Simulation summary

At the PBEsol on r2SCAN+rVV10 geometries level, a freestanding (010)-oriented ZrO2 thin film 6 cation layers thick, cut from the ferroelectric orthorhombic Pca2_1 phase (polar axis c, 2×1 cell, bare, doped with 2 N for O and 1 O vacancy per 54 Å² cell, dopants in the outermost cation layer) (remark: the same calculation in r2SCAN+rVV10 missed its lab check; includes a rearrangement of a face with the dopants in the middle) shows a segregation energy relative to dopants at the film center (negative when segregation is favored) of -0.057 eV per N.